Simulation summary

HSE06 gives C₁₂H₁₂N₆O₈ (space group P2₁/c, monoclinic) a calculated smallest valence-to-conduction band separation at the same k-point of 3.53 eV and a calculated energy gap including spin-orbit interaction of 3.49 eV.
HSE06 predicts that Hf(SO4)2 (space group Pnma) has a calculated smallest valence-to-conduction band separation at the same k-point of 6.23 eV, a calculated energy gap including spin-orbit interaction of 6.22 eV and a calculated SOC-corrected minimum direct gap of 6.22 eV.